* HfO<sub>2</sub> (amorphous, 6.7 surface OH per nm²), B atom (bonded to 3 Cl, and to O of the surface) of intact adsorbed BCl3, adsorbed at an areal density of 0.84/nm²: PBEsol ΔSCF on r2SCAN+rVV10 geometries (remark: not checked against measurements; one small patch, and a learned potential made the glass; a bond of the surface opens) B 1s core-level shift with respect to B bound to 3 Cl atoms in gaseous BCl<sub>3</sub> -2.59 eV
* α-quartz silicon dioxide (P3<sub>2</sub>21, #154), defect pair of Ge replacing Si and B replacing Si, charge -1, atom: B with 4 O at 1.47 to 1.49 Å, part of the defect: PBEsol ΔSCF on r2SCAN geometries (remark: such values missed their lab check, which had only other elements) B 1s core-level binding energy shift relative to substitutional B on the Si site in charge state -1 -0.05 eV
* 4H-SiC(0001), with one OH on each top Si atom, B atom (bonded to 3 F, and to O of the surface) of intact adsorbed BF3, coverage 1.02 per nm²: HSE06 ΔSCF on r2SCAN+rVV10 geometries (remark: not checked against measurements; an idealized termination) B 1s core-level shift with respect to B bound to 3 F atoms in gaseous BF<sub>3</sub> -3.54 eV
* diamond cubic elemental silicon (Fd-3m, #227), defect pair of the H interstitial and a substitutional B dopant, charge 0, atom: B with 1 H at 1.34 Å and 3 Si at 2.07 Å, part of the defect: HSE06 ΔSCF on r2SCAN geometries (remark: such values missed their lab check, which had only other elements; one k-point can split like atoms by about 0.3 eV) B 1s core-level binding energy shift relative to substitutional B on the Si site in charge state -1 1.05 eV
* BN (F-43m), Ti on B's site, charge +1, atom: B with 4 N at 1.53 to 1.57 Å, 2.6 Å from the defect: HSE06 ΔSCF on r2SCAN geometries (remark: such values missed their lab check, which had only other elements) ΔBE(B 1s) vs. defect-free bulk 0.82 eV